Calculated properties

compound; space group; method; result
Ba2Cu3InGe4; P-4m2; r2SCAN meta-GGA; "wavelength (dip in reflectance) 540 nm; reflectance (dip in reflectance) 44 %"
K2ZnSi4O10; P212121; r2SCAN meta-GGA; "hole mass (along a) 14 m_e; hole mass (along b) 22 m_e; hole mass (along c) 39 m_e"
CaKCsCl4; I4mm; r2SCAN + spin-orbit coupling; "valence spin splitting 0.00 meV; conduction spin splitting 0.00 meV"
BaSr2AgCl8; P-1; r2SCAN+rVV10 shifted to the HSE06 gap; "refractive index at 589 nm (at 48° from b) 1.76; refractive index at 589 nm (at 36° from c) 2.12; refractive index at 589 nm (at 46° from b) 2.34"
CuLi2As; P63/mmc; r2SCAN meta-GGA; "shear modulus 41.5 GPa; Young's modulus 100 GPa; Poisson ratio 0.21; density 4.27 g/cm³; hydrostatic bulk modulus 53.0 GPa; universal anisotropy index 0.83"
AgAsF6; R-3; r2SCAN meta-GGA; "bulk over shear modulus 2.55; longitudinal sound speed 2.39 km/s; transverse sound speed 1.21 km/s; mean sound speed 1.36 km/s; Debye temperature 168 K; minimum lattice thermal conductivity 0.46 W/(m K)"
Ba2AgAl2; C2/c; r2SCAN meta-GGA; "field gradient Vzz (Al) 1.55 ×10²¹ V/m²; field gradient's asymmetry (Al) 0.60; quadrupole coupling size (Al) 5.50 MHz; highest NQR line (Al) 1.55 MHz"
Cu4AlSi; Cmcm; r2SCAN meta-GGA; volume 12.7 Å³ per atom